B2 CoSi, +1.6% uniaxial strain along [001], other dimensions held | PBEsol+DMFT | largest persistent d-electron local moment in the paramagnet: 0.274 μ_B | highest instantaneous on-site magnetic moment of the d electrons: 1.321 μ_B | quasiparticle mass renormalisation: 1.478
Li2CN2 in I4/mmm, -1% biaxial strain in the (001) plane | LDA | electron effective mass m*: 0.68 m_e
Co2 Rh3 Ru3 in Pmm2, +4.5% shear strain between [010] and [001] | SCAN+rVV10 | electronic DOS in a window of about ±0.2 eV centered on the Fermi energy: 1.014 states/eV per atom | spin polarization P close to the Fermi level: 4.56 % | largest local magnetic moment (spin contribution): 1.959 μ_B
As1 F3 Ge3 O4 in R3, at 2 GPa | r²SCAN | cell volume per atom: 15.2 A^3/atom
LiLa2FeO6 in R-3 | r²SCAN+rVV10 (remark: not the ground state) | electron effective mass m*: 1.44 m_e
Mg1 S5 Se1 Zn5 in P3m1 | r²SCAN | cell volume per atom: 20.6 A^3/atom
wurtzite-derived BeSiN2 | r²SCAN+rVV10 (remark: doubtful: it includes the strain energy of another functional's geometry) | ΔH_f: -1.50 eV atom⁻¹
Ba4 I5 Sb1 in Immm | HSE06 | calculated VBM–CBM gap: 2.03 eV
Co1 Na2 Se2 in Ibam, spins parallel | r²SCAN (remark: doubtful: the cell isn't fully relaxed) | magnetic moment: 0.60 Bohr magnetons per atom
Al1 Cu2 Ga1 Se4 in Aem2, +3.6% biaxial strain in the (001) plane | r²SCAN | lattice parameter a: 8.204 Å | b: 8.220 Å | lattice constant c: 10.63 Å | crystal density: 5.002 g/cc | mean distance to the closest neighbouring atom: 2.403 Å | shortest center-to-vertex distance in the Ga coordination polyhedron: 2.414 Å
As1 In1 Sc2 Y1 in P4/mmm | BLYP (remark: without LO-TO splitting) | highest phonon wavenumber at q = 0 (without LO–TO splitting): 374 cm-1
As3 Ga3 In1 P1 in Pmm2, on the lattice of InGa3PSb3 | r²SCAN | mean distance to the closest neighbouring atom: 2.589 Å | average of the 4 shortest interatomic distances from the As site: 2.652 Å